DFT-PBEsol gives a 2D form of ordered InTe<sub>0.25</sub>Se<sub>0.625</sub>S<sub>0.125</sub> an electron effective mass of 0.17 mₑ.